Within HSE06, Hf2BSe (P63/mmc) is found to have an average DOS within approximately ±0.2 eV of the Fermi level of 0.323 states/eV per atom.
orthorhombic Lu1 Mo1 N3 (Ama2) was studied in r2SCAN+rVV10, where its directionally averaged hole effective mass (harmonic mean) equals 0.786 m_e.
cubic C1 In1 Li1 (F-43m) was studied in GGA-PBEsol, where its atomic volume equals 12.8 Å³ per atom.
ZrTa3Si4Te4 (I4mm) (+2.4% biaxial strain in the (001) plane) was studied in LDA, where its average DOS within approximately ±0.4 eV of the Fermi level equals 0.407 states/eV per atom.
Within LDA, orthorhombic CdZrO3 (cadmium zirconate) (Pnma) (in the CaZrO3 lattice) is found to have a computed direct gap E_g,dir of 2.353 eV.
Within GGA-PBEsol, tetragonal Al2 Ir1 V1 (P4/mmm) is found to have a computed bandgap of 0.00 eV.
trigonal ordered In0.5Al0.5N (P3m1) was studied in GGA-PBEsol, where its single-crystal elastic constant C13 equals 96.88 GPa, its single-crystal elastic constant C33 equals 332.4 GPa, its single-crystal elastic constant C44 equals 62.22 GPa, its Poisson's ratio (Hill) equals 0.298, its Vickers hardness (empirical model) equals 11.42 GPa and its polycrystalline longitudinal elastic wave velocity v_l equals 6.931 km/s.
Within r²SCAN, tetragonal Ag1 Pd2 Zr1 (I4/mmm) is found to have an enthalpy of formation of -0.58 eV per atom.
Within GGA-PBEsol, orthorhombic Ag1 In4 Pd2 Sr1 (Immm) is found to have an average DOS within approximately ±0.2 eV of the Fermi level of 0.367 states/eV per atom, a modulus of rigidity (Hill average) of 28.02 GPa, a VRH Young's modulus of 74.50 GPa, a Poisson's ratio (Hill) of 0.330, a polycrystalline longitudinal elastic wave velocity v_l of 3.652 km/s and a polycrystalline shear wave velocity of 1.841 km/s.
Within PET-OMAD-S (machine-learned potential), tetragonal As1 Hf2 Sb1 Ti2 (I4mm) is found to have a maximum phonon frequency at Γ (simulation cell) of 318.2 1/cm.
Within r²SCAN, orthorhombic Bi4 O4 S3 (Amm2) is found to have a mass per unit volume of 8.035 g/cm3, a mean nearest-neighbor separation of 2.334 Å, a unit-cell edge length a of 8.236 Å, a unit-cell parameter b of 3.869 Å, a c lattice constant of 12.92 Å and an average distance from the S site to its first coordination shell of 2.898 Å.
Within r2SCAN+D3(BJ), monoclinic Bi1 I6 Rh1 (C2) is found to have a directionally averaged hole effective mass (harmonic mean) of 1.736 m_e.
tetragonal Ag2 Au4 Cd1 Zn1 (I4/mmm) (uniaxial strain ∥ [110]: +1%) was studied in r2SCAN+SOC, where its average DOS within approximately ±0.2 eV of the Fermi level equals 0.280 states/eV per atom.
Within r²SCAN, cubic ordered Ba0.25Sr0.75Mg (Im-3m) is found to have an incompressibility of 20 GPa.
Within r2SCAN+rVV10, tetragonal Al5 Nb1 Ru1 Ti1 (P4/mmm) is found to have an atomic volume of 15.2 Å³ per atom.
Within MGGAC, monoclinic Ag3 Ga1 O8 P2 (C2/m) is found to have a CBM effective mass of 0.52 m_e.
trigonal Bi2 O6 Ra1 (P-31m) was studied in GGA-PBEsol, where its total (electronic + ionic) dielectric constant equals 12.2.
Within r²SCAN, rock-salt chromium monocarbide (+0.8% (110) biaxial strain) is found to have a net magnetic moment μ of 0.94 μ_B/atom.
cubic As1 Fr1 N2 (Fd-3m) was studied in PET-MAD-S 1.6 (machine-learned potential), where its polycrystalline longitudinal elastic wave velocity v_l equals 5.004 km/s, its polycrystalline shear wave velocity equals 2.812 km/s and its θ_D from the mean sound velocity equals 359.2 K.
trigonal Li1 S1 Sc1 Te1 (P3m1) was studied in MACE-MPA-0 (machine-learned potential), where its modulus of rigidity (Hill average) equals 19.12 GPa, its VRH Young's modulus equals 50.44 GPa, its single-crystal elastic constant C11 equals 83.28 GPa, its single-crystal elastic constant C12 equals 31.00 GPa, its single-crystal elastic constant C13 equals 27.94 GPa and its single-crystal elastic constant C33 equals 79.20 GPa.
Within r²SCAN, Ba4Sn2SeS7 (P1) (remark: without LO-TO splitting) is found to have a highest phonon wavenumber at q = 0 (without LO–TO splitting) of 367 1/cm.
Within PET-MAD-S 1.6+D3(BJ) (machine-learned potential), tetragonal Ca2 Si1 Te4 (I-42m) is found to have an atomic volume of 39.8 Å³ per atom.
cubic As1 Rh1 Ti1 (F-43m) was studied in GGA-PBEsol, where its CBM effective mass equals 0.59 m_e.
Within r2SCAN+D3(BJ), rhombohedral indium monoselenide (under 4.5 GPa pressure) is found to have a softest optical mode frequency at q = 0 (negative if unstable) of 43.33 1/cm.
Within r2SCAN+D3(BJ), tetragonal MgGeP2 (magnesium germanium phosphide) (I-42d) is found to have an atomic volume of 21.7 Å³ per atom.
Within SevenNet-0 (machine-learned potential), tetragonal Cd1 Li2 O4 Pb1 (I-42m) (remark: doubtful: it relaxed to a cell whose proportions differ from the given one's by over 8%) is found to have a modulus of rigidity (Hill average) of 22.09 GPa, a VRH Young's modulus of 58.93 GPa, a single-crystal elastic constant C11 of 105.2 GPa, a single-crystal elastic constant C12 of 59.52 GPa, a single-crystal elastic constant C13 of 53.55 GPa and a single-crystal elastic constant C33 of 52.10 GPa.
Within BEEF-vdW, B20 RuGe (P213) (-1% uniaxial strain along [111]) is found to have a softest optical mode frequency at q = 0 (negative if unstable) of 115.9 1/cm.
rhombohedral Al1 H1 Na1 Sb1 (R3m) was studied in PET-MAD-S 1.6 (machine-learned potential) (remark: without LO-TO splitting), where its highest phonon wavenumber at q = 0 (without LO–TO splitting) equals 1617 1/cm.
rhombohedral Se5 Sn7 Te2 (R-3m) (+6.75% [11-20]/[0001] shear strain) was studied in HISS, where its strain energy equals 19.86 meV atom⁻¹ and its shear stress σ_s equals 3.302 GPa.
Within PET-OMAD-S (machine-learned potential), orthorhombic In1 N6 Sc2 Y3 (Cmmm) is found to have an atomic volume of 13.1 Å³ per atom.
BaCaZnCd (F-43m) (on the lattice of BaCaZnIn) was studied in HSE06, where its average DOS within approximately ±0.2 eV of the Fermi level equals 0.650 states/eV per atom and its avg. Fermi velocity v_F equals 5.151 10⁵ m/s.
Within GGA-PBEsol, trigonal Al1 Ge2 In1 Sr1 (P3m1) is found to have a single-crystal elastic constant C33 of 83.19 GPa, a single-crystal elastic constant C44 of 26.00 GPa, a Poisson's ratio (Hill) of 0.259, a polycrystalline longitudinal elastic wave velocity v_l of 4.271 km/s, a polycrystalline shear wave velocity of 2.435 km/s and a θ_D from the mean sound velocity of 277.8 K.